DFT results

- KBe₃NiF₉ [P6̄c2]: r2SCAN theoretical k-mesh bandgap (can be wider than the actual bandgap, values under 0.1 eV given as 0) 3.60 eV